DFT results

Task: estimate the r2SCAN meta-GGA result for a S_F center (site 3 of 3) in F5 Ga1 Sr1 (C2/c, No. 15) (1 in 20) (remark: doubtful).
Answer: calculated gap between the highest occupied and lowest unoccupied levels 1.468 eV